formula & case & theory & average bond distance between manganese and ammine nitrogen [angstrom] & d$_{avg}$(Mn–OH₂) [angstrom] & n$_{HB}$ donated to outer-shell waters & hydrogen-bond number N$_{HB}$ (donor: outer waters, acceptor: solute) \\
\hline
[Mn(NH$_{3}$)$_{4}$(H$_{2}$O)$_{2}$]²⁺ in aqueous solution & octahedral structure, 2S + 1 = 6 & B3LYP-D4/C-PCM with 12 explicit outer waters & 2.270 & 2.305 & 6 & 1 \\